Simulation summary

At the r2SCAN+rVV10 level, K3Ce2TiSe6 in C2/m shows a ΔE to next VB (same spin) of 0.00 eV and an energy spacing ΔE between the α- and β-spin valence-band tops of 1.48 eV.
According to r²SCAN, YNi4Cu in Cmmm has a cell volume per atom of 13.4 Å^3/atom.